formula	space group	system	method	remark	reduction of the lattice thermal conductivity at 300 K [%]	added thermal resistivity at 300 K [m K/kW]
ZnInGaO4	R3m	Gd on Ga's site, ordered model, neutral, 1e20 defects/cm³, averaged over directions	PBEsol (partly with r²SCAN force constants) + T-matrix and Boltzmann transport	the same calculation in r2SCAN missed its lab check; the real, disordered material conducts heat much less well; probably a little high, from the phonon mesh	19	11